Simulation summary

Zn2PBr (P3m1)
functional: r²SCAN+D3(BJ)
a-axis length: 3.964 angstrom
cell parameter along the c axis: 6.844 angstrom
D_calc: 4.309 g/cm3
mean NN distance: 2.350 angstrom
average interlayer spacing: 6.844 angstrom

GaIn3Se3S (Pm), 2D slab, 2 ML
functional: PBEsol+D3(BJ)
remark: doubtful
E_vac − E_CBM: 4.6 eV

GaInSe2, neutral selenium vacancy (next to 1 Ga and 2 In) in a sheet, 48-atom host supercell
functional: DFT-PBEsol
calculated largest eigenvalue gap in the neighborhood of the Fermi level: 1.464 eV
calculated electronic gap between occupied and empty levels: 1.464 eV

sodium orthoantimonate (P-43n), tin-on-antimony substitution, 1-in-4 replacement
functional: PET-OMat-S (machine-learned potential)
energy of substitution: 1.9 eV